{"formula": "AuSn2", "sg": "C2/c, #15", "case": "(001) surface plane, 4.3 Å thick film", "xc": "DFT (r2SCAN)", "density of states within about 0.2 eV of the Fermi level [states/eV per atom]": 0.411}
{"formula": "Au3Ge2", "sg": "P-1, #2", "case": "(100) surface plane, 19.5 Å thick film", "xc": "BEEF-vdW", "density of states within about 0.2 eV of the Fermi level [states/eV per atom]": 0.342}
{"formula": "Mg2Au2Ag3", "sg": "C2/m, #12", "xc": "DFT (PBEsol)", "density of states within about 0.2 eV of the Fermi level [states/eV per atom]": 0.261}
{"formula": "ZnInGa", "sg": "C2/m, #12", "case": "(001) surface plane, 17.9 Å thick film", "xc": "rev-vdW-DF2", "density of states within about 0.2 eV of the Fermi level [states/eV per atom]": 0.375}
{"formula": "CrRu3", "sg": "Imm2, #44", "xc": "DFT (PBEsol)", "density of states within about 0.2 eV of the Fermi level [states/eV per atom]": 0.983, "mean Fermi velocity [10⁵ m/s]": 4.113}
{"formula": "Au5Cu3", "sg": "P4/mmm", "case": "(110) surface, 10.0 Å film", "xc": "AM05", "density of states within about 0.2 eV of the Fermi level [states/eV per atom]": 0.253}
{"formula": "BaZnAl3", "case": "thin film exposing the (100) face, about 13 Å thick, with cadmium in place of the outermost zinc", "xc": "vdW-DF3-opt1", "remark": "doubtful", "density of states within about 0.2 eV of the Fermi level [states/eV per atom]": 0.442}
{"formula": "HfZrBiSb", "sg": "P-3m1, #164", "case": "(11-20) surface plane, 10.3 Å thick film", "xc": "DFT (PBEsol)", "density of states within about 0.2 eV of the Fermi level [states/eV per atom]": 0.679}
{"formula": "HfRhPdSn", "sg": "F-43m, #216", "case": "(110) surface plane, 4.6 Å thick film", "xc": "hybrid DFT (HSE06)", "density of states within about 0.2 eV of the Fermi level [states/eV per atom]": 0.522}
{"formula": "Hf3Si2", "sg": "P4/mbm, #127", "xc": "DFT (PBEsol)", "density of states within about 0.2 eV of the Fermi level [states/eV per atom]": 0.689}
{"formula": "Pr2O2S", "sg": "P-3m1", "case": "(11-20) surface, 3.9 Å film", "xc": "DFT (PBEsol)", "density of states within about 0.2 eV of the Fermi level [states/eV per atom]": 2.596, "spin polarisation near the Fermi level [%]": 100, "largest spin moment on one atom [μB]": 1.804}
{"formula": "Hf5Zr2N2", "sg": "C2/m, #12", "case": "(010) surface plane, 6.6 Å thick film", "xc": "DFT (r2SCAN)", "density of states within about 0.2 eV of the Fermi level [states/eV per atom]": 0.813}